Cu1 Er1 O3 in R-3c
functional: M06-SX
remark: not the ground state
calculated energy gap: 0.00 eV

Co1 Si1 V1 in Pnma, sheared by +3.6% between the [100] and [010] axes
functional: EV93
calculated energy gap: 0.00 eV

Ga2 In1 Sb3 in Imm2, lattice parameters set to InAl2Sb3 values
functional: PBEsol
calculated energy gap: 0.00 eV

K1 Nb1 Se3 in Pm-3m
functional: HSE06
calculated energy gap: 0.00 eV

Ge2 Pt2 Y1 in P4/nmm
functional: HISS+SOC
calculated energy gap: 0.00 eV

titanium orthosilicate in P21, lattice parameters set to SiGeO4 values
functional: B1WC
calculated energy gap: 5.32 eV

Mo3S4Se2 in Cm, +3% biaxial strain in the (001) plane
functional: HSE06+D3
calculated energy gap: 1.42 eV

Al1 Ga1 K4 Li2 P4 in I222, 4 GPa
functional: PBE0
calculated energy gap: 3.38 eV